According to RPBE, tungsten cluster (n = 4) on a bare IrO2(110) substrate (best structure from the search, no reaction with the substrate) (remark: the same calculation in r2SCAN+rVV10 missed its lab check; may include a change of the surface itself; a larger cell may hold a lower, longer shape; rests on an intact structure that is metastable against reacting with the surface; the thin slab distorts) has an energy per atom above the bulk-metal reference of 1.26 eV, a cohesive energy per atom of the adsorbed cluster, including its bonding to the surface, vs. free atoms (positive = bound) of 6.39 eV and an energy required to break up into separate 2- and 2-atom clusters on the surface of -0.02 eV.
According to r²SCAN+rVV10, a supported palladium cluster of 4 atoms on uncovered CoSi2(111) (Si-Co-Si trilayer-terminated) (best structure from the search, no reaction with the substrate) (remark: this method missed its lab check; this method wrongly makes the bulk metal magnetic) has an energy per atom above the bulk-metal reference of -0.52 eV.
At the r²SCAN+rVV10 level, a 5-atom Co cluster on bare hexagonal La2O3(0001) (lowest form found, unreacted with the surface) (remark: this method missed its lab check; the reference is hcp Co, though this method puts fcc lower) shows an energy per atom above the bulk-metal reference of 1.81 eV.
According to r²SCAN+rVV10, Pd_3 on ML 1T-SnS2 (best structure from the search, no reaction with the substrate) (remark: this method missed its lab check; rests on an intact structure that is metastable against reacting with the surface; this method wrongly makes the bulk metal magnetic) has an energy per atom above the bulk-metal reference of 1.15 eV.
According to PBEsol, a 3-atom Mg cluster on bare monoclinic HfO2(-111) (lowest form found, unreacted with the surface) (remark: the same calculation in r2SCAN+rVV10 missed its lab check) has an energy per atom above the bulk-metal reference of 0.59 eV and a cohesive energy per atom of the adsorbed cluster, including its bonding to the surface, vs. free atoms (positive = bound) of 1.12 eV.
At the PBEsol level, a cluster of 2 Nb atoms on the clean rutile TiO2(110) surface (best structure from the search, no reaction with the substrate) (remark: the same calculation in r2SCAN+rVV10 missed its lab check; rests on an intact structure that is metastable against reacting with the surface; its magnetic state differs between methods; depends on the slab's thickness) shows an energy per atom above the bulk-metal reference of 1.75 eV.
According to PBEsol, a 2-atom Ta cluster on bare β-Si3N4(0001) (lowest form found, unreacted with the surface) (remark: the same calculation in r2SCAN+rVV10 missed its lab check; the surface is metastable, as it has a lower form; the flat form isn't level) has an energy per atom above the bulk-metal reference of 0.70 eV and a cohesive energy per atom of the adsorbed cluster, including its bonding to the surface, vs. free atoms (positive = bound) of 8.23 eV.
At the rev-vdW-DF2 level, a 3-atom Nb cluster on Si(100)-(2×1), with one H on each dimer atom (lowest form found, including any reaction with the surface) (remark: the same calculation in r2SCAN+rVV10 missed its lab check; an atom lies within the surface; it reacts with the surface, and a lower structure may well be missing) shows an energy per atom above the bulk-metal reference of 1.49 eV.
At the r²SCAN+rVV10 level, a 6-atom Pd cluster on TiN(111), with a full layer of F in the places of the next N (lowest form found, unreacted with the surface) (remark: this method missed its lab check; rests on an intact structure that is metastable against reacting with the surface; this method wrongly makes the bulk metal magnetic; an idealized termination) shows an energy per atom above the bulk-metal reference of 2.10 eV.
At the rev-vdW-DF2 level, a 6-atom W cluster on α-cristobalite SiO2(101) with 2.4 OSiMe3 and 2.4 OH per nm² (lowest form found, unreacted with the surface) (remark: the same calculation in r2SCAN+rVV10 missed its lab check; may include a change of the surface itself; an atom lies within the surface; rests on an intact structure that is metastable against reacting with the surface; the program warned about an electronic state) shows an energy per atom above the bulk-metal reference of 3.49 eV, a cohesive energy per atom of the adsorbed cluster, including its bonding to the surface, vs. free atoms (positive = bound) of 5.25 eV, an energy required to break up into separate 4- and 2-atom clusters on the surface of 6.84 eV and an energy required to break up into separate 3- and 3-atom clusters on the surface of 7.31 eV.
At the RPBE level, a 4-atom Pd cluster on Ir(111) (lowest form found, unreacted with the surface) (remark: the same calculation in r2SCAN+rVV10 missed its lab check; this method wrongly makes the bulk metal magnetic) shows an energy per atom above the bulk-metal reference of 0.03 eV.
According to r²SCAN+rVV10, a 6-atom niobium nucleus on the surface of monolayer WS2 (best structure from the search, no reaction with the substrate) (remark: this method missed its lab check) has an energy per atom above the bulk-metal reference of 2.31 eV, a cohesive energy per atom of the adsorbed cluster, including its bonding to the surface, vs. free atoms (positive = bound) of 4.45 eV, an energy required to break up into separate 4- and 2-atom clusters on the surface of 4.48 eV and an energy required to break up into separate 3- and 3-atom clusters on the surface of 4.20 eV.
At the PBEsol level, a 3-atom cobalt nucleus on the clean monoclinic ZrO2(-111) surface (best structure from the search, no reaction with the substrate) (remark: the same calculation in r2SCAN+rVV10 missed its lab check) shows an energy per atom above the bulk-metal reference of 2.23 eV and a cohesive energy per atom of the adsorbed cluster, including its bonding to the surface, vs. free atoms (positive = bound) of 3.59 eV.
According to rev-vdW-DF2, a 3-atom ruthenium nucleus on the surface of monolayer MoTe2 (best structure from the search, no reaction with the substrate) (remark: the same calculation in r2SCAN+rVV10 missed its lab check; rests on an intact structure that is metastable against reacting with the surface) has an energy per atom above the bulk-metal reference of 3.31 eV and a cohesive energy per atom of the adsorbed cluster, including its bonding to the surface, vs. free atoms (positive = bound) of 3.85 eV.
According to rev-vdW-DF2, rhenium cluster (n = 5) on a bare GaN(10-10) substrate (best structure from the search, no reaction with the substrate) (remark: the same calculation in r2SCAN+rVV10 missed its lab check; a larger cell may hold a lower, longer shape) has an energy per atom above the bulk-metal reference of 2.62 eV and a cohesive energy per atom of the adsorbed cluster, including its bonding to the surface, vs. free atoms (positive = bound) of 5.46 eV.